First-principles data

formula	system	functional	remark	reaction barrier with respect to the adsorbed initial state [eV]
α-cristobalite SiO2(101) slab with 4.9 single Si–OH groups per square nanometer of surface	reaction O-SiH(NMe2)2* + OH → O-SiH(NMe2)(OH)* + NMe2 (ligand's substitution by a radical; following O-H* + SiH(NMe2)3 → O-SiH(NMe2)2* + HNMe2; the grafted Si is bonded to one O of the surface), lateral cell size 1.63 nm²	r2SCAN+rVV10	not checked against measurements; a higher saddle may lie on the way; an electron probably moves, or a bond changes, on adsorption; the surface has already gained unpaired spins	0.23